First-principles data

defect chalcopyrite HgIn$_{2}$Se$_{4}$ was studied in r2SCAN+rVV10, where its magnetic moment per atom equals 0.0 Bohr magnetons per atom.

orthorhombic VMo$_{5}$ (Cmmm) was studied in LDA, where its magnetic moment per atom equals 0.0 Bohr magnetons per atom.

Within PBEsol, Sr2Pb(AsO4)2 (R-3m) is found to have a magnetic moment per atom of 0.0 Bohr magnetons per atom.

Ca2SnO4 (Pbca) was studied in HSE06, where its magnetic moment per atom equals 0.0 Bohr magnetons per atom.

Be15CdSi16As16P16 (P1) was studied in r2SCANh, where its magnetic moment per atom equals 0.0 Bohr magnetons per atom.

monoclinic Zr$_{2}$NiP (P2$_{1}$/m) was studied in r2SCAN, where its magnetic moment per atom equals 0.0 Bohr magnetons per atom.

Within r2SCAN+rVV10, orthorhombic RbCdBr$_{3}$ (Pnma) is found to have a magnetic moment per atom of 0.0 Bohr magnetons per atom.

Within r2SCANh, rhombohedral HgZn$_{15}$Ge$_{16}$O$_{48}$ (R3) is found to have a magnetic moment per atom of 0.0 Bohr magnetons per atom.

Within r2SCAN, ReBe<sub>8</sub>Zn<sub>7</sub>S<sub>16</sub> (P1) (remark: the magnetic order is undecided) is found to have a magnetic moment per atom of 0.0 Bohr magnetons per atom.

monoclinic Pd$_{6}$S (P2$_{1}$/c) was studied in r2SCAN, where its magnetic moment per atom equals 0.0 Bohr magnetons per atom.

trigonal W$_{2}$AlSi$_{3}$ (P3$_{1}$12) was studied in r2SCAN+rVV10, where its magnetic moment per atom equals 0.0 Bohr magnetons per atom.

Within r2SCAN, orthorhombic Ni$_{2}$GaGe$_{3}$ (C222$_{1}$) is found to have a magnetic moment per atom of 0.0 Bohr magnetons per atom.

trigonal Y$_{9}$In$_{3}$N$_{2}$ (P-3m1) was studied in r2SCAN+rVV10 (remark: the magnetic order is undecided), where its magnetic moment per atom equals 0.1 Bohr magnetons per atom.

Within HSE06, wolframite-type manganese tungstate is found to have a magnetic moment per atom of 0.0 Bohr magnetons per atom.

triclinic Zr$_{48}$CrSi$_{15}$ (P1) was studied in LDA, where its magnetic moment per atom equals 0.0 Bohr magnetons per atom.

hexagonal Ni$_{3}$Ga (P6$_{3}$/mmc) was studied in r2SCAN (remark: the magnetic order is undecided), where its magnetic moment per atom equals 0.0 Bohr magnetons per atom. When Ni3Ga (Pm-3m) is measured, the saturation moment per atom is 0.029 μB (doped with 0.1 at.% Fe; printed per Fe atom, magnetization).

hexagonal HfMn$_{6}$GaSn$_{5}$ (P-6m2) was studied in r2SCAN, where its magnetic moment per atom equals 0.0 Bohr magnetons per atom.

Within r2SCAN, triclinic Au$_{2}$WO$_{4}$ (P-1) is found to have a magnetic moment per atom of 0.0 Bohr magnetons per atom.

orthorhombic HfGeTe$_{3}$ (Pnma) was studied in r2SCANh, where its magnetic moment per atom equals 0.0 Bohr magnetons per atom.

tetragonal Sr$_{3}$Cu$_{2}$O$_{6}$ (I4/mmm) was studied in r2SCAN, where its magnetic moment per atom equals 0.0 Bohr magnetons per atom.

Within r2SCAN+rVV10, rhombohedral Ho$_{3}$CrO$_{6}$ (R-3) (remark: 4f moments left out; the magnetic order is undecided) is found to have a magnetic moment per atom of 0.0 Bohr magnetons per atom.

Within r2SCAN, triclinic Sr$_{7}$MgRu$_{8}$F$_{48}$ (P1) (remark: the magnetic order is undecided) is found to have a magnetic moment per atom of 0.1 Bohr magnetons per atom.

tetragonal Mg$_{4}$RuIn$_{8}$Sn$_{3}$As$_{16}$ (I-4m2) was studied in r2SCAN+rVV10, where its magnetic moment per atom equals 0.0 Bohr magnetons per atom.

hexagonal IrCu$_{72}$Si$_{23}$ (P-6m2) was studied in r2SCAN, where its magnetic moment per atom equals 0.0 Bohr magnetons per atom.

Within r2SCAN, LaIrIn4 (Cmcm) is found to have a magnetic moment per atom of 0.0 Bohr magnetons per atom.

Within r2SCAN+rVV10, cubic Y$_{4}$RhAg (F-43m) is found to have a magnetic moment per atom of 0.0 Bohr magnetons per atom.

Within HSE06, orthorhombic Sb$_{2}$O$_{2}$Se (Pnnm) is found to have a magnetic moment per atom of 0.0 Bohr magnetons per atom.

cubic Rh$_{3}$Ir (Pm-3m) was studied in r2SCAN, where its magnetic moment per atom equals 0.0 Bohr magnetons per atom.

Within r2SCAN, monoclinic Ca$_{3}$Al$_{2}$As$_{4}$ (C2/c) is found to have a magnetic moment per atom of 0.0 Bohr magnetons per atom.

monoclinic Cd$_{2}$TeI$_{3}$ (P2$_{1}$/c) was studied in r2SCAN+D4, where its magnetic moment per atom equals 0.0 Bohr magnetons per atom.

orthorhombic Zr$_{3}$WN$_{6}$ (Cmc2$_{1}$) was studied in r2SCAN, where its magnetic moment per atom equals 0.0 Bohr magnetons per atom.

Within r2SCAN+rVV10, monoclinic Pd$_{5}$Bi$_{2}$ (C2/m) is found to have a magnetic moment per atom of 0.0 Bohr magnetons per atom.